At the r²SCAN+rVV10 level, Cs3In2AlTe6 (I4/mcm) shows a modulus of rigidity (G) of 12 GPa and an E of 29 GPa.
According to r²SCAN+rVV10, MgCdGe₂As₄ (I4̄, tetragonal) has a modulus of rigidity (G) of 30 GPa and an E of 77 GPa.
At the DFT (r2SCAN) level, Ta₃Ga₂Si₄ (Fddd, orthorhombic) shows a modulus of rigidity (G) of 130 GPa and an E of 316 GPa.
According to DFT (r2SCAN), InNbO3 (R-3) has a modulus of rigidity (G) of 18 GPa and an E of 44 GPa.
According to DFT (r2SCAN), Ni₇Cu₄Al (Pmmm, orthorhombic) has a modulus of rigidity (G) of 82 GPa and an E of 216 GPa.
At the r²SCAN+U+rVV10 level, trippkeite copper(II) metaarsenite shows a modulus of rigidity (G) of 19 GPa and an E of 50 GPa.
According to DFT (r2SCAN), K3SrCaY3Mn4O16 (P21/m) has a modulus of rigidity (G) of 64 GPa and an E of 163 GPa.
According to DFT (r2SCAN), GaNbO₂ (P6̄m2, hexagonal) has a modulus of rigidity (G) of 103 GPa and an E of 250 GPa.
At the DFT (LDA) level, Rh₃Pd₂Be₃ (P4/mmm, tetragonal) shows a modulus of rigidity (G) of 109 GPa and an E of 284 GPa.
At the DFT (r2SCAN) level, Pt2Hf7N6 (P63/mmc) shows a modulus of rigidity (G) of 106 GPa and an E of 273 GPa.
According to r²SCAN+rVV10, BiReO₅ (P1̄, triclinic) has a modulus of rigidity (G) of 14 GPa and an E of 37 GPa.
According to DFT (r2SCAN), Ti2Pd10AgAu5In2 (C2/m) has a modulus of rigidity (G) of 48 GPa and an E of 132 GPa.
At the DFT (r2SCAN) level, Zr₂TiO₆ (P4₂/mnm, tetragonal) shows a modulus of rigidity (G) of 104 GPa and an E of 270 GPa.
At the r²SCAN+rVV10 level, strontium digermanide (Pnma, orthorhombic) shows a modulus of rigidity (G) of 24 GPa and an E of 60 GPa.
At the DFT (r2SCAN) level, Ca2Y3Ge3 (P63/mcm) shows a modulus of rigidity (G) of 47 GPa and an E of 112 GPa.
At the DFT (r2SCAN) level, LiNi₁₆Si₂₄Te₈ (R3̄m, rhombohedral) shows a modulus of rigidity (G) of 27 GPa and an E of 68 GPa.
According to DFT (r2SCAN), pyrochlore Y2Ge2O7 (Fd-3m) has a modulus of rigidity (G) of 124 GPa and an E of 312 GPa.
According to DFT (r2SCAN), RbLiHfS₃ (Cmcm, orthorhombic) has a modulus of rigidity (G) of 28 GPa and an E of 67 GPa.
At the DFT (r2SCAN) level, Co₂SiP (P2₁/c, monoclinic) shows a modulus of rigidity (G) of 135 GPa and an E of 334 GPa.
According to r²SCAN+rVV10, K₃BiO (P2₁/m, monoclinic) has a modulus of rigidity (G) of 8 GPa and an E of 20 GPa.
At the DFT (PBEsol) level, Sr₅ZrNb₃Te₆ (I4/mmm, tetragonal) shows a modulus of rigidity (G) of 24 GPa and an E of 61 GPa.
At the DFT (r2SCAN) level, Bi4MgO9 (P2/c) shows a modulus of rigidity (G) of 37 GPa and an E of 97 GPa.
According to DFT (r2SCAN), Nb₄C₂N (I4/mmm, tetragonal) has a modulus of rigidity (G) of 156 GPa and an E of 394 GPa.
At the r²SCAN+rVV10 level, Hg₃Sb₄Te₄F₂₈ (P1̄, triclinic) shows a modulus of rigidity (G) of 8 GPa and an E of 22 GPa.